Calculated properties

GGA-PBEsol predicts that SrB2PtO6 (space group R-3) has a bulk elastic modulus of 126 GPa.